DFT results

cubic WRh7 (space group Fm-3m, no. 225)
functional: mBEEF
density of states within about 0.2 eV of the Fermi level: 0.775 states/eV per atom

tetragonal In5SbAs4 (space group I4/mmm, no. 139), pressurized to 0.5 GPa
functional: HSE06
density of states within about 0.2 eV of the Fermi level: 0.446 states/eV per atom

hexagonal Mg2LaSmCu4 (space group P-6m2, no. 187), uniaxial strain ε = +0.5% along [0001]
functional: optB88-vdW+U
density of states within about 0.2 eV of the Fermi level: 1.352 states/eV per atom
spin polarisation near the Fermi level: 56.19 %
largest spin moment on one atom: 5.432 μB

Sr2Zn4Ga3Sn (space group P-4m2), -2.4% biaxial strain in the (110) plane
functional: r2SCAN
density of states within about 0.2 eV of the Fermi level: 0.342 states/eV per atom
energy relative to the unstrained cell: 8.552 meV/atom
mean in-plane stress, positive in tension: -2.782 GPa

cubic Rb2LiNiF6 (space group Fm-3m, no. 225)
functional: r2SCAN
density of states within about 0.2 eV of the Fermi level: 0.431 states/eV per atom
spin polarisation near the Fermi level: 100 %
largest spin moment on one atom: 0.981 μB

tetragonal WP (space group I41md, no. 109)
functional: HSEsol
density of states within about 0.2 eV of the Fermi level: 0.425 states/eV per atom
mean Fermi velocity: 5.626 10⁵ m/s

tetragonal NbCr6Mo (space group P4/mmm, no. 123)
functional: vdW-DF3-opt1
density of states within about 0.2 eV of the Fermi level: 0.564 states/eV per atom

Mo3MnIr4 (space group Cmmm)
functional: PBEsol
density of states within about 0.2 eV of the Fermi level: 0.661 states/eV per atom
spin polarisation near the Fermi level: 9.24 %
largest spin moment on one atom: 1.843 μB

orthorhombic Au4Ag3 (space group Immm, no. 71)
functional: HSE06
density of states within about 0.2 eV of the Fermi level: 0.206 states/eV per atom

tetragonal Sc2PtAl4Sn2 (space group I4/mmm, no. 139)
functional: r2SCAN
density of states within about 0.2 eV of the Fermi level: 0.367 states/eV per atom

Mn2CoSn (space group F-43m), at 15 GPa
functional: r2SCAN
density of states within about 0.2 eV of the Fermi level: 0.704 states/eV per atom
mean Fermi velocity: 3.294 10⁵ m/s
spin polarisation near the Fermi level: -53.03 %
largest spin moment on one atom: 3.673 μB

tetragonal Lu2SnO (space group P4/nmm, no. 129), uniaxial strain ε = +4.5% along [110]
functional: r²SCAN-L
density of states within about 0.2 eV of the Fermi level: 0.130 states/eV per atom

Co2Te (space group Cmcm)
functional: LDA
density of states within about 0.2 eV of the Fermi level: 0.689 states/eV per atom
spin polarisation near the Fermi level: 37.45 %
largest spin moment on one atom: 1.248 μB

tetragonal Co4Pt5Cu (space group P4/mmm, no. 123)
functional: HISS
density of states within about 0.2 eV of the Fermi level: 0.329 states/eV per atom
spin polarisation near the Fermi level: -35.69 %
largest spin moment on one atom: 2.457 μB

monoclinic Ni3S (space group C2/m, no. 12)
functional: r2SCAN
density of states within about 0.2 eV of the Fermi level: 0.925 states/eV per atom

rhombohedral Sc2NiAlO6 (space group R3, no. 146)
functional: mBEEF
density of states within about 0.2 eV of the Fermi level: 0.407 states/eV per atom
spin polarisation near the Fermi level: 100 %
largest spin moment on one atom: 0.995 μB

NbO2 (space group Fmm2)
functional: LAK
density of states within about 0.2 eV of the Fermi level: 0.454 states/eV per atom
mean Fermi velocity: 2.926 10⁵ m/s

tetragonal CuZrP2 (space group P4/nmm, no. 129), pressurized to 1.5 GPa
functional: r2SCAN
density of states within about 0.2 eV of the Fermi level: 0.309 states/eV per atom

Ba2IrO6 (space group Fm-3m)
functional: PBEsol
density of states within about 0.2 eV of the Fermi level: 0.584 states/eV per atom

tetragonal LuZnSn2 (space group P4/nmm, no. 129)
functional: HSE06
density of states within about 0.2 eV of the Fermi level: 0.348 states/eV per atom

orthorhombic Ti2NbSb (space group Ama2, no. 40), ε_biax = -2.25% in the (001) plane
functional: PBEsol
density of states within about 0.2 eV of the Fermi level: 1.225 states/eV per atom
energy relative to the unstrained cell: 10.35 meV/atom
mean in-plane stress, positive in tension: -4.672 GPa

Fe2CoPt2Ni3 (space group Pmmm), at 8 GPa
functional: revTPSS
density of states within about 0.2 eV of the Fermi level: 0.566 states/eV per atom
spin polarisation near the Fermi level: -39.79 %
largest spin moment on one atom: 2.976 μB

tetragonal Co3Ni (space group I4/mmm, no. 139), pressurized to 2 GPa
functional: rMS-RPBEl
density of states within about 0.2 eV of the Fermi level: 0.750 states/eV per atom
mean Fermi velocity: 3.690 10⁵ m/s
spin polarisation near the Fermi level: -62.89 %
largest spin moment on one atom: 1.840 μB

monoclinic NiCuAl4 (space group C2/m, no. 12)
functional: LDA
density of states within about 0.2 eV of the Fermi level: 0.400 states/eV per atom

orthorhombic Ta4Ga3Al (space group Pmm2, no. 25), uniaxial strain ε = +0.5% along [001]
functional: HISS+SOC
density of states within about 0.2 eV of the Fermi level: 0.147 states/eV per atom
energy relative to the unstrained cell: 0.374 meV/atom
uniaxial stress, positive in tension: 1.246 GPa

orthorhombic SrCo3B (space group Imma, no. 74)
functional: PBEsol
density of states within about 0.2 eV of the Fermi level: 0.884 states/eV per atom
spin polarisation near the Fermi level: -58.11 %
shear modulus (Hill average): 49.60 GPa
Young's modulus (Hill average): 129.6 GPa
largest spin moment on one atom: 1.247 μB
Poisson's ratio (Hill average): 0.307

monoclinic Tl4SSe (space group C2/m, no. 12), (010) in-plane biaxial strain of -2.4%, no out-of-plane cell relaxation
functional: r2SCAN
density of states within about 0.2 eV of the Fermi level: 0.078 states/eV per atom

tetragonal PbS2 (space group P4/nmm, no. 129), using the NpS2 cell parameters
functional: HSE06
density of states within about 0.2 eV of the Fermi level: 0.551 states/eV per atom

orthorhombic Cu2InSn (space group Pmmn, no. 59), relaxed from P21/m
functional: LDA
density of states within about 0.2 eV of the Fermi level: 0.347 states/eV per atom

hexagonal MnWP2 (space group P63/mmc, no. 194)
functional: HSE06
density of states within about 0.2 eV of the Fermi level: 0.094 states/eV per atom
largest spin moment on one atom: 4.415 μB

tetragonal La5InSe4 (space group I4/m, no. 87), uniaxial strain ε = +2% along [110]
functional: PBEsol
density of states within about 0.2 eV of the Fermi level: 0.492 states/eV per atom
energy relative to the unstrained cell: 2.736 meV/atom
uniaxial stress, positive in tension: 1.551 GPa

tetragonal In3Ga2Bi5 (space group P4/mmm, no. 123)
functional: r2SCAN
remark: doubtful
density of states within about 0.2 eV of the Fermi level: 0.481 states/eV per atom